Simulation summary

Compound; Space group; Case; Method; Remark; Result; measured
Nb2BN; Cmcm; -; r²SCAN; -; states at the Fermi level 0.26 per eV per atom; -
Zn9Ni2Ca; I4_1/amd; -; r²SCAN; -; "electrons per atom (filled shells, Ni 3d) 9.1; band centre from the Fermi level (filled shells, Ni 3d) -1.71 eV; electrons per atom (filled shells, Zn 3d) 10; band centre from the Fermi level (filled shells, Zn 3d) -7.53 eV"; -
CaHfTiIr2; I-4m2; -; r²SCAN; -; "colour CIELAB (L*) 72; colour CIELAB (a*) 2; colour CIELAB (b*) 1; colour CIELAB (C*) 2"; -
Cs5PuO6; C2/m; -; r²SCAN; -; magnetic moment 0.08 μB per atom; -
CuCo2La4; Cmcm; -; r²SCAN; -; resistivity times mean free path along worst axis 26.8 ×10⁻¹⁶ Ω m²; -
EuCl3 (europium(III) chloride); P2_1/m; -; r2SCAN+rVV10; -; bulk modulus 38 GPa; -
InZnCuLa; F-43m; -; r²SCAN; -; "nearest neighbours (Cu–In) 3.01 Å; nearest neighbours (La–Cu) 3.01 Å; nearest neighbours (La–Zn) 3.01 Å"; -
Pd8Ca2As; Amm2; -; r²SCAN; -; "shear modulus 37.4 GPa; Young's modulus 101 GPa; Poisson ratio 0.35; density 8.27 g/cm³; hydrostatic bulk modulus 116 GPa; universal anisotropy index 0.26"; -
Zn3Cu2Hf; P6_3/mmc; -; r²SCAN; -; formation energy -0.16 eV per atom; -
CaC6; R-3m; -; r²SCAN; -; states at the Fermi level 0.20 per eV per atom; -
EuH2 (europium(II) hydride); Pnma; 151Eu Mössbauer spectroscopy; r²SCAN; -; "isomer shift against EuF3 (Eu) -9.8 mm/s; quadrupole coupling (Eu) -8.41 mm/s; field gradient Vzz (Eu) -6.69 ×10²¹ V/m²; field gradient's asymmetry (Eu) 0.94"; -
PtBa2Si; Amm2; -; r²SCAN; -; formation energy -0.76 eV per atom; -
Pt3As2; C2/c; -; r²SCAN; -; nearest neighbours (Pt–As) 2.44 Å; -
C5H5AgO4; C2/c; -; r2SCAN+rVV10; -; "shear modulus 5.4 GPa; Young's modulus 14.2 GPa; Poisson ratio 0.32; density 2.64 g/cm³; hydrostatic bulk modulus 12.7 GPa; universal anisotropy index 6.7"; -
HfNbMn2; P4/mmm; -; r²SCAN; -; "quadrupole coupling size (Nb) 14.0 MHz; highest NQR line (Nb) 2.34 MHz; field gradient Vzz (Mn) 1.88 ×10²¹ V/m²; field gradient's asymmetry (Mn) 0.39; quadrupole coupling size (Mn) 15.0 MHz; highest NQR line (Mn) 4.38 MHz"; -
TiHfBa2O6; Fm-3m; -; HSE; -; computed band gap 3.99 eV; BaHf0.5Ti0.5O3 (alloy, amorphous): optical gap = 4.6 eV (film, spectroscopic ellipsometry)
Pt9Ni2Ti; P4/mmm; -; r²SCAN; -; largest spin moment within a sphere 1.02 μB; -
Fe3Pd5; P4/mmm; -; r²SCAN; metallic, and in good metals electrons carry most of the heat; "bulk over shear modulus 2.73; longitudinal sound speed 5.06 km/s; transverse sound speed 2.51 km/s; mean sound speed 2.82 km/s; Debye temperature 348 K; minimum lattice thermal conductivity 0.96 W/(m K)"; -
NbBa3LiO6; R-3c; -; r²SCAN; -; "electrons per atom (filled shells, Ba 5p) 5.9; band centre from the valence band top (filled shells, Ba 5p) -10.52 eV; electrons per atom (filled shells, Nb 4d) 2.6; band centre from the valence band top (filled shells, Nb 4d) -2.90 eV; electrons per atom (filled shells, O 2p) 5.2; band centre from the valence band top (filled shells, O 2p) -1.38 eV"; -
Ru2FeV3; P4/mmm; -; r²SCAN; -; "mean Bader charge (V) 1.00 e; mean Bader charge (Fe) -0.65 e; mean Bader charge (Ru) -1.17 e"; -
RhRuYP2; I-4m2; -; r²SCAN; -; "field gradient Vzz (Rh) -0.33 ×10²¹ V/m²; field gradient's asymmetry (Rh) 0.00; field gradient Vzz (P) 4.01 ×10²¹ V/m²; field gradient's asymmetry (P) 0.31"; -
CrPSeS3; C2/m; -; r2SCAN+rVV10; -; "mean Bader basin volume (Cr) 10.2 Å³; mean Bader basin volume (P) 11.1 Å³; mean Bader basin volume (Se) 25.3 Å³; mean Bader basin volume (S) 26.3 Å³"; -
ZnRhNi14; Amm2; -; r²SCAN; -; "field gradient Vzz (Rh) -2.40 ×10²¹ V/m²; field gradient's asymmetry (Rh) 0.44; field gradient Vzz (Zn) -2.49 ×10²¹ V/m²; field gradient's asymmetry (Zn) 0.12; quadrupole coupling size (Zn) 7.36 MHz; highest NQR line (Zn) 2.20 MHz"; -
AlMn5Zr2B2; P4/mbm; -; r²SCAN; -; "quadrupole coupling size (Al) 2.49 MHz; highest NQR line (Al) 0.747 MHz; field gradient Vzz (B) -0.41 ×10²¹ V/m²; field gradient's asymmetry (B) 0.05; quadrupole coupling size (B) 0.402 MHz; highest NQR line (B) 0.201 MHz"; -